Computed values

According to HSE06-D3(BJ)//r²SCAN+rVV10 with a ωB97M-V cluster correction, the etch step (*O)3Si(OCH3) + HF(g) + H2O(g) → (*O)2SiF(OCH3) + *OH + H2O(g) (HF breaking the Si-O back bond, with H2O as the proton's relay) on α-cristobalite SiO2(101) slab terminated by 4.9 single Si–OH groups per nm² of surface (lateral cell size: 1.63 nm²) (remark: not checked against measurements) has a co-adsorption energy of both molecules before reaction (negative if bound) of -1.32 eV and a reaction energy (from the separated reactants to the separated products) of 0.35 eV.